Simulation summary

Compound  Case  Functional  Remark  Core-level O 1s binding energy (from the vacuum level of the adsorbate-free surface, calibrated to one measured line) [eV]  Core-level O 1s binding-energy shift (relative to the substrate's own line) [eV]  Initial-state part of the O 1s shift (relative to the substrate's own line) [eV]
hydroxylated (0001) surface of wurtzite ZnO with 5.6 bridging OH groups per nm²  surface O atom (bonded to H and 2 Zn; accepting an H bond from O; 0.1 Å above the adsorbate-free surface's top heavy atom; one of 2 alike) beside intact adsorbed Hf(NMe2)4, surface coverage 0.92 nm⁻²  r2SCAN ΔSCF on r2SCAN+rVV10 geometries  its lab check passed, but had no case like this; the slab has an unscreened polarization field; the slab's own field lowers the top's lines by roughly 0.2 eV against the substrate's; a bond of the surface opens  534.13  0.86  -0.05